Computed values

Within r2SCAN+rVV10, the reaction Br(g) → Br(surface) on Nb(110) surface carrying 9.8 adsorbed bromine atoms per nm², with no termination before adsorption (0.92 nm² cell) (remark: this method missed its lab check) is found to have a ΔEr averaged over coverage from 0 to this value of -4.02 eV.